First-principles data

r2SCAN+rVV10 predicts that SrBiCuTe$_{3}$ in P2$_{1}$/m has a magnitude of C$_{Q}$(Bi) of 143 MHz, a highest NQR transition frequency for Bi of 23.4 MHz, an electric field gradient V$_{zz}$ at Cu of 2.71 ×10²¹ V/m², a η of the EFG at Cu of 0.14, a magnitude of C$_{Q}$(Cu) of 14.4 MHz and a highest NQR transition frequency for Cu of 7.22 MHz.
r2SCAN gives Be$_{2}$(BO$_{3}$)Cl in R$\bar{3}$c a magnitude of C$_{Q}$(B) of 2.54 MHz, a highest NQR transition frequency for B of 1.27 MHz, an electric field gradient V$_{zz}$ at O of 6.27 ×10²¹ V/m², a η of the EFG at O of 0.75, a magnitude of C$_{Q}$(O) of 3.88 MHz and a highest NQR transition frequency for O of 1.07 MHz.
r2SCAN gives NbNi4In in Cmcm a magnitude of C$_{Q}$(In) of 289 MHz and a highest NQR transition frequency for In of 48.0 MHz.
r2SCAN gives LaYCu$_{2}$O$_{2}$S$_{2}$ in P4mm a magnitude of C$_{Q}$(O) of 0.918 MHz and a highest NQR transition frequency for O of 0.268 MHz.
r2SCAN+rVV10 predicts that RbC$_{4}$O$_{3}$SF$_{9}$ in P2$_{1}$/c has a magnitude of C$_{Q}$(S) of 3.53 MHz and a highest NQR transition frequency for S of 1.77 MHz.
r2SCAN+rVV10 predicts that C$_{20}$H$_{10}$ClN$_{5}$OS in P$\bar{1}$ has a magnitude of C$_{Q}$(S) of 31.1 MHz, a highest NQR transition frequency for S of 16.8 MHz, an electric field gradient V$_{zz}$ at Cl of 34.9 ×10²¹ V/m², a η of the EFG at Cl of 0.12, a magnitude of C$_{Q}$(Cl) of 69.0 MHz and a highest NQR transition frequency for Cl of 34.6 MHz.
r2SCAN predicts that Cs$_{2}$Al$_{2}$GeSi in P4mm has a magnitude of C$_{Q}$(Ge) of 13.7 MHz, a highest NQR transition frequency for Ge of 2.28 MHz, an electric field gradient V$_{zz}$ at Si of -1.64 ×10²¹ V/m² and a η of the EFG at Si of 0.00.
r2SCAN+U gives KCr(CO$_{3}$)$_{2}$ in R$\bar{3}$ a magnitude of C$_{Q}$(O) of 7.86 MHz and a highest NQR transition frequency for O of 2.10 MHz.
r2SCAN gives Li2AlF5 in Cmcm a magnitude of C$_{Q}$(Al) of 5.40 MHz and a highest NQR transition frequency for Al of 1.61 MHz.
r2SCAN predicts that CaZn$_{2}$Ti$_{2}$O$_{7}$ in Imm2 has a magnitude of C$_{Q}$(Zn) of 13.7 MHz, a highest NQR transition frequency for Zn of 3.66 MHz, an electric field gradient V$_{zz}$ at Ti of -3.94 ×10²¹ V/m², a η of the EFG at Ti of 0.74, a magnitude of C$_{Q}$(Ti) of 23.5 MHz and a highest NQR transition frequency for Ti of 4.75 MHz.
r2SCAN predicts that Ca$_{2}$Pd$_{2}$Sn in Fdd2 has a magnitude of C$_{Q}$(Pd) of 184 MHz, a highest NQR transition frequency for Pd of 50.8 MHz, an electric field gradient V$_{zz}$ at Sn of 2.73 ×10²¹ V/m² and a η of the EFG at Sn of 0.85.
r2SCAN+rVV10 predicts that KLiSnSe$_{2}$ in C2/m has a magnitude of C$_{Q}$(Li) of 0.047 MHz, a highest NQR transition frequency for Li of 0.025 MHz, an electric field gradient V$_{zz}$ at Sn of -15.5 ×10²¹ V/m² and a η of the EFG at Sn of 0.33.
r2SCAN gives Ba2NiZnN in P4/mmm a magnitude of C$_{Q}$(Zn) of 9.32 MHz and a highest NQR transition frequency for Zn of 2.80 MHz.
r2SCAN gives Ca$_{3}$InGa in Cmcm a magnitude of C$_{Q}$(Ga) of 5.29 MHz and a highest NQR transition frequency for Ga of 2.64 MHz.
r2SCAN predicts that Ti3TaPd2 in P4/mmm has a magnitude of C$_{Q}$(Pd) of 81.1 MHz and a highest NQR transition frequency for Pd of 24.3 MHz.
r2SCAN+U predicts that Ca$_{2}$NiTe$_{4}$O$_{10}$Cl$_{2}$ in P$\bar{1}$ has a magnitude of C$_{Q}$(Ni) of 25.8 MHz, a highest NQR transition frequency for Ni of 14.0 MHz, an electric field gradient V$_{zz}$ at Cl of 5.31 ×10²¹ V/m², a η of the EFG at Cl of 0.53, a magnitude of C$_{Q}$(Cl) of 10.5 MHz and a highest NQR transition frequency for Cl of 5.48 MHz.